Mg-Cu compound Mg3Cu13 in P4mm, tetragonal by r²SCAN -> volume 12.5 Å³/atom
barium zirconium vanadium oxide (Ba3Zr2VO9) in C2/m, monoclinic by r²SCAN+U -> volume 14.0 Å³/atom
RbGe2SbCl8 in P-1, triclinic by r²SCAN+rVV10 -> volume 28.5 Å³/atom
La-Pd-Ga compound La5Pd2Ga in I4/mcm, tetragonal by r²SCAN -> volume 28.5 Å³/atom
C17H18N2OS in P-1, triclinic by r²SCAN+rVV10 -> volume 9.6 Å³/atom
lithium calcium iron nitride (Li3CaFeN3) in R-3, rhombohedral by r²SCAN -> volume 10.8 Å³/atom
Ni-Cu-Al compound Ni5Cu2Al in Pbam, orthorhombic by r²SCAN -> volume 10.9 Å³/atom
BiSnAsS in Pmm2, orthorhombic by r²SCAN+rVV10 -> volume 26.1 Å³/atom
BaMg2In in Cmcm by r²SCAN -> volume 32.2 Å³/atom
rubidium praseodymium samarium oxide (Rb3Pr2SmO6) in C2/m, monoclinic by r²SCAN -> volume 18.9 Å³/atom
Sr-Mg-Al compound Sr3MgAl8 in R3m, rhombohedral by r²SCAN -> volume 22.4 Å³/atom
strontium bismuth bromide (Sr2BiBr) in R-3m, rhombohedral by r²SCAN+rVV10 -> volume 37.0 Å³/atom